DFT results

* HBr adsorbed on bare β-Ga2O3(010), coverage 0.73 per nm², intact: r2SCAN+rVV10 (remark: the surface is metastable, as it has a lower form; at best metastable, as a reacted form is lower in r2SCAN+rVV10) shortest bond from adsorbate Br to surface Ga 2.63 Å, largest change in Br-H bond length on adsorption 0.014 Å
* HBr adsorbed on bare GaAs(110), coverage 0.74 per nm², intact: r2SCAN+rVV10 (remark: at best metastable, as a reacted form is lower in r2SCAN+rVV10) shortest bond from adsorbate Br to surface Ga 2.93 Å, largest change in Br-H bond length on adsorption 0.011 Å